{"formula": "Ba₅Si₃F", "sg": "I4/mcm", "xc": "DFT (r2SCAN)", "interband ε2 (0.5 eV)": 3.0, "interband ε2 (0.75 eV)": 1.9, "interband ε2 (1 eV)": 2.7, "interband ε2 (1.25 eV)": 7.2, "interband ε2 (1.5 eV)": 15, "interband ε2 (2 eV)": 15}
{"formula": "La₃Pt₃Bi₄", "sg": "I4̄3d", "xc": "r²SCAN+rVV10", "interband ε2 (3 eV)": 16, "interband ε2 (5 eV)": 10}
{"formula": "Sr2Cu4SnAs3", "sg": "P-4m2", "xc": "DFT (r2SCAN)", "interband ε2 (0.5 eV)": 61, "interband ε2 (0.75 eV)": 39, "interband ε2 (1 eV)": 21, "interband ε2 (1.25 eV)": 13, "interband ε2 (1.5 eV)": 7.6, "interband ε2 (2 eV)": 5.8}
{"formula": "YPd₄Au", "sg": "F4̄3m", "xc": "DFT (r2SCAN)", "interband ε2 (3 eV)": 10, "interband ε2 (5 eV)": 9.3}
{"formula": "La₂Rh₃AuSb₄", "sg": "P4̄m2", "xc": "DFT (r2SCAN)", "interband ε2 (0.5 eV)": 46, "interband ε2 (0.75 eV)": 27, "interband ε2 (1 eV)": 25, "interband ε2 (1.25 eV)": 20, "interband ε2 (1.5 eV)": 16, "interband ε2 (2 eV)": 13}
{"formula": "Sc2MgAg2", "sg": "P4/mbm", "xc": "DFT (r2SCAN)", "interband ε2 (0.5 eV)": 61, "interband ε2 (0.75 eV)": 45, "interband ε2 (1 eV)": 38, "interband ε2 (1.25 eV)": 21, "interband ε2 (1.5 eV)": 17, "interband ε2 (2 eV)": 14}
{"formula": "Mg₂Ni₂In", "sg": "C2/c", "xc": "DFT (r2SCAN)", "interband ε2 (3 eV)": 15, "interband ε2 (5 eV)": 4.8}
{"formula": "MgTaCoIr", "sg": "F4̄3m", "xc": "DFT (r2SCAN)", "interband ε2 (0.5 eV)": 34, "interband ε2 (0.75 eV)": 30, "interband ε2 (1 eV)": 21, "interband ε2 (1.25 eV)": 17, "interband ε2 (1.5 eV)": 15, "interband ε2 (2 eV)": 19}
{"formula": "TiVCAs", "sg": "P-6m2", "xc": "DFT (r2SCAN)", "interband ε2 (0.5 eV)": 56, "interband ε2 (0.75 eV)": 49, "interband ε2 (1 eV)": 46, "interband ε2 (1.25 eV)": 36, "interband ε2 (1.5 eV)": 32, "interband ε2 (2 eV)": 17}
{"formula": "YScB4", "sg": "Immm", "xc": "DFT (r2SCAN)", "interband ε2 (0.5 eV)": 2.8, "interband ε2 (0.75 eV)": 1.8, "interband ε2 (1 eV)": 1.7, "interband ε2 (1.25 eV)": 1.8, "interband ε2 (1.5 eV)": 4.6, "interband ε2 (2 eV)": 7.3}
{"formula": "Ca2Pt4Ga3Ge", "sg": "P-4m2", "xc": "DFT (r2SCAN)", "interband ε2 (0.5 eV)": 85, "interband ε2 (0.75 eV)": 52, "interband ε2 (1 eV)": 49, "interband ε2 (1.25 eV)": 44, "interband ε2 (1.5 eV)": 32, "interband ε2 (2 eV)": 16}
{"formula": "Ca₂AgSn₂", "sg": "C2/m", "xc": "DFT (r2SCAN)", "interband ε2 (3 eV)": 13, "interband ε2 (5 eV)": 5.6}
{"formula": "Ag₈SeS₂", "sg": "C2/m", "xc": "DFT (r2SCAN)", "interband ε2 (3 eV)": 8.2, "interband ε2 (5 eV)": 6.3}
{"formula": "LaMg₃Al₈", "sg": "P3m1", "xc": "DFT (r2SCAN)", "interband ε2 (0.5 eV)": 174, "interband ε2 (0.75 eV)": 126, "interband ε2 (1 eV)": 87, "interband ε2 (1.25 eV)": 55, "interband ε2 (1.5 eV)": 44, "interband ε2 (2 eV)": 32}
{"formula": "YMnCo", "sg": "Imma", "xc": "DFT (r2SCAN)", "interband ε2 (0.5 eV)": 45, "interband ε2 (0.75 eV)": 42, "interband ε2 (1 eV)": 47, "interband ε2 (1.25 eV)": 35, "interband ε2 (1.5 eV)": 27, "interband ε2 (2 eV)": 21}
{"formula": "Nd₂InGe₂", "sg": "P4/mbm", "xc": "DFT (r2SCAN)", "interband ε2 (0.5 eV)": 28, "interband ε2 (0.75 eV)": 22, "interband ε2 (1 eV)": 26, "interband ε2 (1.25 eV)": 28, "interband ε2 (1.5 eV)": 25, "interband ε2 (2 eV)": 25}
{"formula": "Pd₈ZnSb₂", "sg": "Immm", "xc": "DFT (r2SCAN)", "interband ε2 (3 eV)": 9.1, "interband ε2 (5 eV)": 5.8}
{"formula": "NiIr₃", "sg": "Cmmm", "xc": "DFT (r2SCAN)", "interband ε2 (3 eV)": 17, "interband ε2 (5 eV)": 6.6}
{"formula": "Mg₆Cu₂Zn", "sg": "Immm", "xc": "DFT (r2SCAN)", "interband ε2 (0.5 eV)": 134, "interband ε2 (0.75 eV)": 120, "interband ε2 (1 eV)": 68, "interband ε2 (1.25 eV)": 46, "interband ε2 (1.5 eV)": 29, "interband ε2 (2 eV)": 14}
{"formula": "V₃FeRu₄", "sg": "R3̄m", "xc": "DFT (r2SCAN)", "interband ε2 (0.5 eV)": 76, "interband ε2 (0.75 eV)": 47, "interband ε2 (1 eV)": 41, "interband ε2 (1.25 eV)": 47, "interband ε2 (1.5 eV)": 48, "interband ε2 (2 eV)": 36}
{"formula": "CoGaSn₂Te", "sg": "P4/mmm", "xc": "DFT (r2SCAN)", "interband ε2 (0.5 eV)": 8.4, "interband ε2 (0.75 eV)": 7.0, "interband ε2 (1 eV)": 8.5, "interband ε2 (1.25 eV)": 15, "interband ε2 (1.5 eV)": 18, "interband ε2 (2 eV)": 33}
{"formula": "Re₂N", "sg": "P6₃/mmc", "xc": "DFT (r2SCAN)", "interband ε2 (0.5 eV)": 18, "interband ε2 (0.75 eV)": 18, "interband ε2 (1 eV)": 21, "interband ε2 (1.25 eV)": 21, "interband ε2 (1.5 eV)": 31, "interband ε2 (2 eV)": 24}
{"formula": "BaTi₂As₂", "sg": "I4/mmm", "xc": "DFT (r2SCAN)", "interband ε2 (0.5 eV)": 23, "interband ε2 (0.75 eV)": 12, "interband ε2 (1 eV)": 6.4, "interband ε2 (1.25 eV)": 5.6, "interband ε2 (1.5 eV)": 6.5, "interband ε2 (2 eV)": 6.9}
{"formula": "NiGaGe", "sg": "R3̄m", "xc": "DFT (r2SCAN)", "interband ε2 (0.5 eV)": 65, "interband ε2 (0.75 eV)": 25, "interband ε2 (1 eV)": 14, "interband ε2 (1.25 eV)": 11, "interband ε2 (1.5 eV)": 10, "interband ε2 (2 eV)": 11}
{"formula": "Sr₂Au₄GaAl₃", "sg": "P4̄m2", "xc": "DFT (r2SCAN)", "interband ε2 (3 eV)": 5.4, "interband ε2 (5 eV)": 6.1}
{"formula": "YbGaGe", "sg": "P6₃/mmc", "xc": "DFT (r2SCAN)", "interband ε2 (3 eV)": 17, "interband ε2 (5 eV)": 8.8}
{"formula": "copper indium sulfide (CuInS₂)", "sg": "P3m1", "xc": "DFT (r2SCAN)", "interband ε2 (0.5 eV)": 4.8, "interband ε2 (0.75 eV)": 2.3, "interband ε2 (1 eV)": 1.8, "interband ε2 (1.25 eV)": 2.1, "interband ε2 (1.5 eV)": 2.1, "interband ε2 (2 eV)": 2.8}
{"formula": "Ti4C3", "sg": "R-3m", "xc": "DFT (r2SCAN)", "interband ε2 (0.5 eV)": 35, "interband ε2 (0.75 eV)": 33, "interband ε2 (1 eV)": 29, "interband ε2 (1.25 eV)": 22, "interband ε2 (1.5 eV)": 21, "interband ε2 (2 eV)": 19}
{"formula": "FePtAl", "sg": "Cmcm", "xc": "DFT (r2SCAN)", "interband ε2 (0.5 eV)": 34, "interband ε2 (0.75 eV)": 29, "interband ε2 (1 eV)": 28, "interband ε2 (1.25 eV)": 26, "interband ε2 (1.5 eV)": 25, "interband ε2 (2 eV)": 17}
{"formula": "Sc₅NbC₄", "sg": "C2/m", "xc": "DFT (r2SCAN)", "interband ε2 (0.5 eV)": 35, "interband ε2 (0.75 eV)": 27, "interband ε2 (1 eV)": 20, "interband ε2 (1.25 eV)": 20, "interband ε2 (1.5 eV)": 22, "interband ε2 (2 eV)": 14}
{"formula": "YCo₂Si₂", "sg": "I4/mmm", "xc": "DFT (r2SCAN)", "interband ε2 (0.5 eV)": 47, "interband ε2 (0.75 eV)": 44, "interband ε2 (1 eV)": 27, "interband ε2 (1.25 eV)": 21, "interband ε2 (1.5 eV)": 17, "interband ε2 (2 eV)": 13}
{"formula": "Au₄In₃Sn₃", "sg": "Cm", "xc": "DFT (r2SCAN)", "interband ε2 (0.5 eV)": 111, "interband ε2 (0.75 eV)": 59, "interband ε2 (1 eV)": 46, "interband ε2 (1.25 eV)": 54, "interband ε2 (1.5 eV)": 41, "interband ε2 (2 eV)": 24}